Computed values

LDA gives Cu$_{2}$NbN$_{2}$Br (space group P-6m2, No. 187) a volume per atom of 12.5 Å3/atom.
r2SCAN gives ScFe$_{5}$ (space group P6/mmm, No. 191) (remark: doubtful) a volume per atom of 13.9 Å3/atom.